With r²SCAN+rVV10, we obtain for MoF₆ adsorbed on the clean Si-Co-Si-terminated CoSi₂(111) surface (coverage 0.91 per nm², reacted: split into MoF4 (on Co and Si) and 2 × F (on Si), 2 Mo-F bonds opened) (remark: not checked against measurements; other products may be lower) an adsorption energy of the reacted state relative to the gas-phase molecule (negative if exothermic) of -3.44 eV.

With rev-vdW-DF2, we obtain for Hf(MeCp)2Me(OMe) adsorbed on bare β-Mo2N(001) (coverage 0.69 per nm², reacted: split into HfC13H17O (on Mo) and CH3 (on Mo), 1 Hf-C bond opened) (remark: the same calculation in r2SCAN+rVV10 missed its lab check; the surface is metastable, as it has a lower form; other products may be lower) an adsorption energy of the reacted state relative to the gas-phase molecule (negative if exothermic) of -2.30 eV.

With HSE06-D3//r²SCAN+rVV10, we obtain for adsorbed Al₂Cl₆ on alpha-cristobalite SiO₂(101), 4.9 single SiOH/nm² (coverage 0.61 per nm², reacted: split into 2 × AlCl3 (on O), 2 Al-Cl bonds opened) (remark: the same calculation in r2SCAN+rVV10 missed its lab check; other products may be lower) an adsorption energy of the reacted state relative to the gas-phase molecule (negative if exothermic) of -2.05 eV.

With HSE06-D3//r²SCAN+rVV10, we obtain for SiMeCl3 adsorbed on hydroxylated monoclinic HfO2(-111), with 2.3 terminal OH and 2.3 bridging OH per nm² (coverage 0.76 per nm², reacted: split into SiCH3Cl2 (on Hf and O) and Cl (on Hf), 1 Si-Cl bond opened) (remark: not checked against measurements; other products may be lower) an adsorption energy of the reacted state relative to the gas-phase molecule (negative if exothermic) of -2.69 eV.

With RPBE-D3//r²SCAN+rVV10, we obtain for hexafluoroacetylacetone (enol) adsorbed on AlN(0001), with NH2 on three in four of the top Al atoms and NH3 on the rest (coverage 1.00 per nm², reacted: split into C5HO2F6 (unbound) and H (on N), 1 O-H bond opened) (remark: not checked against measurements; the slab has an unscreened polarization field; other products may be lower) an adsorption energy of the reacted state relative to the gas-phase molecule (negative if exothermic) of -1.32 eV.

Calculations on Ti(NMe2)4 adsorbed on Mo(110), with half a layer of O in threefold hollows (2×1) (coverage 0.89 per nm², reacted: split into TiC6H18N3 (on Mo and O) and C2H6N (on Mo), 1 Ti-N bond opened) with rev-vdW-DF2 (remark: not checked against measurements; other products may be lower) yield an adsorption energy of the reacted state relative to the gas-phase molecule (negative if exothermic) of -2.51 eV.

Calculations on Cl₂ adsorbed on a clean amorphous InGaZnO₄ surface (coverage 0.86 per nm², reacted: split into Cl (on Zn) and Cl (on O and Zn), 1 Cl-Cl bond opened) with rev-vdW-DF2//r²SCAN+rVV10 (remark: not checked against measurements; one small patch, and a learned potential made the glass; other products may be lower) yield an adsorption energy of the reacted state relative to the gas-phase molecule (negative if exothermic) of -1.40 eV.

Calculations on acetylacetone (enol) adsorbed on hydroxylated hexagonal La2O3(0001), with 10.0 OH per nm² (coverage 0.83 per nm², reacted: split into C5H7O2 (on La) and H (on O), 1 O-H bond opened) with rev-vdW-DF2//r²SCAN+rVV10 (remark: not checked against measurements; one of several forms of this termination; the surface is metastable, as it has a lower form; other products may be lower) yield an adsorption energy of the reacted state relative to the gas-phase molecule (negative if exothermic) of -1.40 eV.